At the DFT-r2SCAN level, K2TiF6 (P-3m1) shows an rms atomic displacement of potassium per Cartesian direction at 0 K of 0.064 angstrom, an rms atomic displacement of titanium per Cartesian direction at 0 K of 0.045 angstrom and an rms atomic displacement of fluorine per Cartesian direction at 0 K of 0.072 angstrom.

According to DFT-HSE06, the inner-shell 3d5/2 electrons of Se atoms in Zn2SeS (R3m) has a binding energy E_B (E_VBM = 0) of 52.56 eV.